First-principles data

At the PET-OMat-S (machine-learned potential) level, Ag₂In in C2/c, no. 15 shows a heat of formation of -0.05 eV/atom.

According to rev-vdW-DF2, La4SnPb3O4 in I4mm (remark: doubtful: it includes the strain energy of another functional's geometry) has a heat of formation of -2.28 eV/atom.

According to r2SCAN+SOC, La₃SbBiAs in C2/c, no. 15 (remark: doubtful: it includes the strain energy of another functional's geometry) has a heat of formation of -1.54 eV/atom.

According to r2SCAN meta-GGA, CoAl5 in I4/mcm has a heat of formation of -0.24 eV/atom.